With vdW-DF, we obtain for the Sc2Rh4ZnSn (10-10) surface (space group R-3m) (5.1 Å thick) (remark: doubtful: it includes the strain energy of another functional's geometry) an E_surf of 1.70 J/m².

Calculations on neutral V(La) in CaLaPt4Sn2 (space group P-6m2) (supercell size: 32 atoms) with r²SCAN+SOC yield a DOS within ~0.4 eV of E_F of 0.452 states/eV per atom.

With SevenNet-0 (machine-learned potential), we obtain for Be4FeRu3Si4 (space group Imm2) an aggregate shear-wave velocity V_S of 3.038 km s⁻¹ and a Debye characteristic temperature from elastic data of 455.4 K.

With PBEsol+D3(BJ), we obtain for the epsilon-In2S3 (11-20) surface (6.6 Å thick) an EA of 5.24 eV.

Calculations on Ir substituting for Co in RuCo2CuAl4 (space group C2/m) (1 in 8) with PET-OMat-S (machine-learned potential) yield an energy of substitution of -0.64 eV.

Calculations on the Ti2Pt3 (010) surface (space group Cmcm) (4.7 Å thick) with r2SCAN yield an average nearest-neighbor distance of 2.546 Å, a separation of the film's two opposite outermost atomic planes of 2.332 Å and a shortest interatomic contact of 2.531 Å.

With HSE06, we obtain for Zr(Ta) in TiTa2Mo (space group Immm) (1 in every 18 substituted) a DOS within ~0.4 eV of E_F of 0.901 states/eV per atom.

With PBEsol, we obtain for LaSb2 (space group P4/nmm) a mean atomic volume of 29.2 Å³/atom.

Calculations on ZrPtZn2 (space group F-43m) with WC yield a DOS within ~0.2 eV of E_F of 0.418 states/eV per atom and an average v_F of 3.565 10⁵ m/s.

With HSE06+D3, we obtain for Cu2ZrS3 (space group P2_1/m) a calculated band gap E_g of 1.51 eV.

Calculations on MgCd5Se6 (space group R3) with PBEsol+D3(BJ) yield a calculated maximum gap around the Fermi energy of 0.920 eV and a calculated highest occupied to lowest unoccupied eigenvalue gap of 0.920 eV.

Calculations on neutral V(La) (next to 3 Ge and 3 Te) in La6Ge2Te3S (space group P-1) (supercell size: 36 atoms) with HSE06 yield a DOS within ~0.4 eV of E_F of 0.246 states/eV per atom.

Calculations on a thin film exposing the (001) face of CuBiO3 (thickness: approx. 13 Å, indexing: ordered cell, substitution: Sb for outermost Bi) with HSE06 yield a calculated direct gap E_g,dir of 1.814 eV.

With LDA, we obtain for ZrMoO4 (space group Cmmm) a calculated band gap E_g of 0.00 eV.

With PBEsol+U, we obtain for W substituting for Cr (site 1 of 2) in Cr3Mn3O8 (space group C2/m) (1 in 6) (remark: not the ground state) a net spin magnetic moment per cell of 42.03 μ_B and a largest atomic spin magnetic moment of 4.611 μ_B.

Calculations on neutral O(i) in O2I (space group P2_1/c) (supercell size: 24 atoms) with HISS yield a calculated maximum gap around the Fermi energy of 3.317 eV and a calculated highest occupied to lowest unoccupied eigenvalue gap of 3.317 eV.

Calculations on Ca(Na) (8-fold site) in Na2UTeO7 (space group Ama2) (1 in every 8 substituted) with r2SCAN (remark: doubtful: it includes the strain energy of another functional's geometry) yield an energy of substitution of -2.80 eV.

With rVV10, we obtain for a two-dimensional structure of PtTa2Se6 (space group C2/m) (1-layer) (remark: doubtful) an electron work function of 5.15 eV.

Calculations on Ga4AlAsSb4 (space group Cm) with r2SCAN (remark: doubtful: the k-mesh, or the interpolation on it, may be too coarse) yield a lattice parameter a of 7.399 Å and a length of lattice vector b of 4.309 Å.

With HSE06, we obtain for Ge(Al) (site 5 of 5) in Ag3Al5 (space group P4mm) (1 in every 20 substituted) a DOS within ~0.4 eV of E_F of 0.292 states/eV per atom.

Calculations on the NbCo2B2 (010) surface (space group Cmc2_1) (14.2 Å thick) with r2SCAN yield an average nearest-neighbor distance of 2.028 Å, a separation of the film's two opposite outermost atomic planes of 12.65 Å and a shortest interatomic contact of 1.770 Å.

Calculations on Sb(Si) (site 12 of 14) in GeSi7 (space group R3m) (1 in every 42 substituted) with r2SCAN yield an energy of substitution of 1.16 eV.

With PBEsol, we obtain for SnPS3 (space group P21/c) a calculated maximum gap around the Fermi energy of 1.428 eV and a calculated highest occupied to lowest unoccupied eigenvalue gap of 1.428 eV.

Calculations on Cl(S) (site 1 of 2) in Nb2S (space group C2/m) (1 in every 12 substituted) with PBEsol yield a DOS within ~0.4 eV of E_F of 0.592 states/eV per atom.

With r²SCAN+SOC, we obtain for Si(As) in Ta4InC2As (space group P-6m2) (1 in every 4 substituted) a DOS within ~0.4 eV of E_F of 0.363 states/eV per atom.

With HSE06, we obtain for the HfTa6Mo2 (001) surface (space group C2/m) (9.4 Å thick) (remark: doubtful: it includes the strain energy of another functional's geometry) an E_surf of 2.74 J/m².

With HSE06, we obtain for neutral Rh(Zn) in Sc2Rh5ZnB2 (space group P4/mbm) (40-atom supercell, elemental reference states) (remark: doubtful: it includes the strain energy of another functional's geometry) a formation enthalpy of 2.07 eV.

With AM05, we obtain for Ag(Zn) in La3Zn2Ga (space group P4/mmm) (1 in every 8 substituted) a DOS within ~0.4 eV of E_F of 0.934 states/eV per atom.

With HSE06, we obtain for Ag(Cu) in stannite-type Cu2ZnSnSe4 (1 in every 8 substituted) a calculated maximum gap around the Fermi energy of 0.596 eV and a calculated highest occupied to lowest unoccupied eigenvalue gap of 0.596 eV. Experimentally, undoped Cu2ZnSnSe4 (kesterite, I-4) has a band gap of 1.05 eV (direct, at zone centre, diffuse reflectance and transmission).

Calculations on Ga2AlSb3 (space group Cmc2_1) with HSEsol yield a calculated band gap E_g of 0.94 eV.

With r2SCAN, we obtain for MnFeSi (space group P-62m) a DOS within ~0.4 eV of E_F of 0.570 states/eV per atom, a spin polarization near the Fermi level of -51.83 % and a largest atomic spin magnetic moment of 3.231 μ_B.

Calculations on neutral V(Se) (site 4 of 4) in NbWS2Se2 (space group P3m1) (48-atom supercell, elemental reference states) with r²SCAN+rVV10 yield a formation enthalpy of 2.22 eV.